Computed values

At the PBEsol level, the rhombohedral V6Au(10-10) surface (R-3) (6.4 Å slab) shows a work function of 4.40 eV.
According to r2SCAN+SOC, the (010) surface of CaAgGe2 (P21/m) (6.4 Å film) (remark: doubtful: it includes the strain energy of another functional's geometry) has a surface energy of 0.74 J/m2.
According to HSE06, the (111) surface of Zr2Ir6B (Fm-3m) (18.6 Å film) has a work function of 5.29 eV.
According to PET-OMat-S (machine-learned potential), Y3RhPd2Sn3 (P-62m) has a shear modulus (Hill average) of 36.21 GPa, a Young's modulus (Hill average) of 96.45 GPa, an elastic constant C11 of 157.2 GPa, an elastic constant C12 of 55.53 GPa, an elastic constant C13 of 87.90 GPa and an elastic constant C33 of 97.49 GPa.
At the HSE06 level, the monoclinic CsAuTeSe2(001) surface (C2/c) (7.3 Å slab) shows an ionization energy of 5.12 eV.
At the HSE06 level, trigonal RhPt2Ga2 (P-3m1) (remark: doubtful: it includes the strain energy of another functional's geometry) shows a formation energy of -0.74 eV/atom.
According to HSE06, Y2Sc8AlGaN12 (Cm) has an energy of mixing from YSc4GaN6 and YSc4AlN6 in the P3m1 structure of 0.182 meV/atom.
At the PBEsol level, a tin dopant on an arsenic site in monoclinic Sc4GeAsTe2 (P2/m) (1 out of 4) shows a substitution energy of 1.96 eV.